Calculations on CoPd5Pb2Bi2Se4 (C2) (double counting: fixed, bands: pbesol, kelvin: 600) with PBEsol+DMFT at 600 K with a fixed double counting, paramagnetic yield an energy gap from paramagnetic DMFT of 0.0 eV, a DMFT mass enhancement 1/Z of 1.72, a Sommerfeld coefficient γ per formula unit from DMFT of 18.7 mJ/(mol K²), a largest long-lived local moment along one axis in paramagnetic DMFT of 0.83 Bohr magnetons and a largest DMFT instantaneous local moment m_inst along the spin quantisation axis of 1.55 Bohr magnetons.

Calculations on CoFe3BaKAs4 (Ccc2) with r²SCAN yield a shear modulus of 31 GPa and a tensile modulus of 78 GPa.

Calculations on PdGeS3 (Pmma) with HSE yield a calculated E_g^dir of 2.12 eV.

Calculations on MoCuS2 (P-1) with r2SCAN+rVV10 yield a V/N of 16 A^3/atom.

Calculations on TaScO3S (P4/nmm) with r2SCAN+rVV10 yield a mass per unit volume of 7.30 g/cc, an energy relative to the most stable decomposition products of 191 meV/atom and an E_coh of 6.87 eV per atom.

With r²SCAN, we obtain for RuTiTeO7 (P2_1/c) a ΔE_f of -1.7 eV per atom.

With r²SCAN, we obtain for LaZnO2 (P-1) a V/N of 18 A^3/atom.

With r2SCAN+rVV10, we obtain for Be2MnSb (P3m1) a net magnetic moment μ of 0.0 μB per atom.